Calculations on the band of the umbrella of CH3 bonded to N (mixed with the antisymmetric deformation of CH3 bonded to N; 6 modes per cell) at the reacting site after the step Zr-O-H* + Hf(NMe2)4 → Zr-O-Hf(NMe2)3* + HNMe2 (earlier: ZrCl4 binds at O-H and loses Cl as HCl, then H2O replaces the grafted group's Cl with OH, releasing HCl (three times)) on α-cristobalite SiO2(101) with a single-silanol density of 4.9 nm⁻² (cell covering 1.6 square nanometres) with r2SCAN+rVV10 (remark: such values missed their lab check in r2SCAN+rVV10; the product may have lower forms) yield a harmonic wavenumber (intensity-weighted mean) of 1451 cm-1 and a harmonic wavenumber with D in place of H of 1107 cm-1.
With r2SCAN, we obtain for a defect pair of Hf replacing Al and a native O interstitial (Hf_Al–O_i) in sapphire (aluminum(III) oxide) (charge -1, C1 symmetry, local vibrational mode: the 3rd highest of 3) (remark: its lab check passed, but had no case like this; less sure, as it changed much in a smaller cell; may lie within the host's longitudinal optical band) an isotope shift of the harmonic wavenumber (¹⁸O in place of ¹⁶O at the defect's O) of -8.8 cm-1.
With PBEsol, we obtain for the band of the Hf-O stretch of OH bonded to Hf (2 modes per cell) on a-HfO2 (6.7 OH/nm²) (cell covering 1.2 square nanometres) (remark: such values missed their lab check in r2SCAN+rVV10; one small patch, and a learned potential made the glass) a harmonic wavenumber (intensity-weighted mean) of 553 cm-1.
Calculations on H solute at a Σ27 [1-10](115) symmetric tilt GB in FCC Cu (ground-state interstitial site, Γ = 1/1.00 atoms/nm²) with r2SCAN (remark: this method missed its lab check) yield a segregation energy from an interstitial site in bulk Cu (negative if bound) of -0.14 eV.